formula, symmetry, case, measured, theory, remark, result
MgSF, C2/m, -, -, PBEsol, -, lowest optical phonon at the zone centre (negative if imaginary) 102.0 cm⁻¹
D03 Fe3Ge, -, -2.4% [111] uniaxial strain, -, r2SCAN, without LO-TO splitting, top optical phonon 310 cm-1
trigonal B4P2AsSb, P3m1, -, -, mBEEF, -, mean electron mass 0.35 m_e
tetragonal Y4RuCo, I422, at the lattice parameters of Sc4RuCo, -, HSE03, -, density of states within about 0.2 eV of the Fermi level 0.875 states/eV per atom
orthorhombic HfZrAu2, Pmmm, -, -, HISS, -, calculated band gap 0.00 eV
cubic MnRhTe, F-43m, -, -, MACE-MPA-0 (machine-learned potential), -, energy of formation -0.29 eV/atom
3R-niobium(IV) selenide, -, -, -, rVV10, -, density of states within about 0.2 eV of the Fermi level 0.994 states/eV per atom; mean Fermi velocity 2.237 10⁵ m/s
wurtzite aluminium nitride, P63mc, [1-100]–[11-20] shear strain: +4.5%, "unstrained AlN (wurtzite, P63mc): band gap = 6.2 eV (300 K, direct)", r2SCANh, -, calculated band gap 5.63 eV
triclinic NaLiH2Se2, P1, -, -, r2SCAN+D3(BJ), doubtful: it includes the strain energy of another functional's geometry, energy of mixing from LiHSe and NaHSe in the Cc structure -2.618 meV/atom
tetragonal lead(II) titanate, -, +1% equibiaxial strain in (110), -, PBEsol, -, "energy relative to the unstrained cell 1.473 meV/atom; mean in-plane stress, positive in tension 1.825 GPa"
cubic trisodium nitride (Na3N), Pm-3m, -, -, LDA, -, lowest optical phonon at the zone centre (negative if imaginary) 100.4 cm⁻¹
trigonal Ti2S3Te, P3m1, -, -, RPA@r2SCAN, doubtful: it includes the strain energy of another functional's geometry, energy of formation -1.30 eV/atom
tetragonal Li4ZrS4, I-42m, -, -, PBEsol, -, static permittivity 7.0
rhombohedral InAl3AsSb3, R3m, -, -, r2SCAN+rVV10, -, calculated smallest direct gap 0.771 eV
trigonal SnGe7C4, P3m1, +1% [11-20] uniaxial strain, -, AM05, -, density of states within about 0.4 eV of the Fermi level 0.144 states/eV per atom
triclinic CdPb3Ga4O10, P1, -, -, PBEsol, -, lowest optical phonon at the zone centre (negative if imaginary) 40.13 cm⁻¹; mean electronic relative permittivity 5.053; long-wavelength refractive index (mean over directions) 2.248
rhombohedral HgZn4Te5, R3m, external pressure of 2 GPa, -, Stillinger-Weber (force field), -, lowest optical phonon at the zone centre (negative if imaginary) 28.12 cm⁻¹
cubic Sr2LuAsO6, Fm-3m, -, -, BLYP, -, hole mass (harmonic mean over directions) 1.527 m_e; shear modulus (Hill average) 77.47 GPa; Young's modulus (Hill average) 195.3 GPa; elastic constant C11 259.0 GPa; elastic constant C12 74.36 GPa; elastic constant C44 68.91 GPa
trigonal In3Ga3As4P2, P3m1, -, -, PET-MAD-S 1.6 (machine-learned potential), -, bulk modulus 62 GPa
Ga3Al2As5, R3m, -, -, r2SCAN, doubtful: two programs disagree under PBEsol, lattice thermal conductivity along the c axis at 300 K 26.22 W/(m K)
orthorhombic iron dicarbide (FeC2), Pmmn, -, -, LDA, -, net moment 0.12 μB/atom
orthorhombic Ba2Ac2O4IBr, Amm2, -, -, HSE06+BSE, -, refractive index at 589 nm with excitons 2.137
trigonal Zn2Al2Se3Te2, P-3m1, -, -, rVV10, -, energy of formation -0.49 eV/atom
tetragonal RuIr2Cu, P4/mmm, -, -, PBEsol+DMFT, -, calculated band gap 0.00 eV